[r2SCAN] Co6LuGe6 (space group P6/mmm, hexagonal): near-Fermi-level density of states (DOS, window half-width ≈ 0.4 eV) = 0.532 states/eV per atom
[PBE+D3(BJ)] ReMo2HfS8 (space group P3m1, trigonal), -3% [0001] uniaxial strain: near-Fermi-level density of states (DOS, window half-width ≈ 0.4 eV) = 0.271 states/eV per atom, spin polarization near the Fermi level = 12.43 %, maximum spin magnetic moment on a single atom = 0.364 μB, energy difference ΔE with respect to the unstrained lattice = 4.548 meV per atom, uniaxial stress σ (positive in tension) = -2.555 GPa
[vdW-DF-cx] ZrHfCN (space group Cm, monoclinic), +0.8% [100] uniaxial strain: near-Fermi-level density of states (DOS, window half-width ≈ 0.4 eV) = 0.230 states/eV per atom
[PBE+D3(BJ)] MoSeTe (space group Pm, monoclinic): near-Fermi-level density of states (DOS, window half-width ≈ 0.4 eV) = 0.343 states/eV per atom
[optB88-vdW] AlGa2N2P (space group P3m1, trigonal), biaxial ε_∥ = -0.75%, (0001) plane: near-Fermi-level density of states (DOS, window half-width ≈ 0.4 eV) = 0.071 states/eV per atom
[PBEsol] SnZnAg2Te4 (space group Ama2, orthorhombic): near-Fermi-level density of states (DOS, window half-width ≈ 0.4 eV) = 0.373 states/eV per atom, E − E(I-4 ordering) = 57.39 meV per atom
[BLYP] TaTi2NbO8 (space group Pmmm): near-Fermi-level density of states (DOS, window half-width ≈ 0.4 eV) = 0.553 states/eV per atom, spin polarization near the Fermi level = 27.06 %, maximum spin magnetic moment on a single atom = 0.352 μB
[r2SCAN+rVV10] Ta2NbMoSe8 (space group Imm2), +3.6% biaxial strain in the (010) plane (remark: doubtful): near-Fermi-level density of states (DOS, window half-width ≈ 0.4 eV) = 0.561 states/eV per atom